DFT results

compound & space group & system & functional & remark & result \\
\hline
CoGePdSi & No. 4 & (001) surface plane, 9.4-Å-thick slab & GGA-PBEsol & - & near-Fermi-level density of states (DOS, window half-width ≈ 0.2 eV) 0.608 states/eV per atom \\
CoGeNiSi & No. 31 & - & DFT-LDA & - & near-Fermi-level density of states (DOS, window half-width ≈ 0.2 eV) 0.375 states/eV per atom \\
ordered TiS$_{0.5}$Se$_{1.5}$ & No. 156 & neutral interstitial H, 24-atom cell, chemical potentials of the pure elements & r2SCAN+rVV10 & doubtful: it includes the strain energy of another functional's geometry & energy of formation 0.81 eV \\
Mo$_2$Se$_3$Te$_3$W & - & free-standing 2D crystal & PW91 & doubtful & valence band maximum below the vacuum level 5.50 eV \\
InGaAlAs3 & Imm2 & (010) surface, 10.4 Å film & r²SCAN & - & valence band maximum below the vacuum level 5.24 eV \\
MgO$_6$Zn$_5$ & No. 8 & neutral missing Zn atom (site 2 of 5), 36-atom cell, chemical potentials of the pure elements & SevenNet-0 (machine-learned potential) & - & energy of formation 5.19 eV \\
HgSiN2 & R3m & neutral Hg vacancy, 28-atom cell & TPSS & doubtful & near-Fermi-level density of states (DOS, window half-width ≈ 0.4 eV) 0.260 states/eV per atom \\
Mo$_3$NbW$_2$ & No. 12 & (100) surface plane, 4.7-Å-thick slab & r²SCAN & - & surface energy σ 4.08 J/m2 \\
CdSSe$_2$TeZn$_3$ & No. 8 & - & GGA-PBEsol & - & m$_e$* 0.09 mₑ \\
SnSi7 & P-4m2 & P substituting for Si (site 3 of 4), 1 in 28 & GGA-PBE & - & a-axis lattice constant 3.975 Å; lattice parameter c 11.10 Å; average nearest-neighbor distance at the 4-coordinate dopant site 2.367 Å; ΔV$_{atom}$/V$_{atom}$ -0.792 % \\
manganese metagermanate ilmenite & - & neutral missing Ge atom, 40-atom supercell & GGA-PBEsol & - & total spin moment m$_s$ of the cell 2 Bohr magnetons; highest spin magnetic moment among all atomic sites 4.375 Bohr magnetons \\
HgSTeZn & No. 156 & (11$\bar{2}$0) surface plane, 4.3-Å-thick slab & PBE+D3 & - & valence band maximum below the vacuum level 5.76 eV \\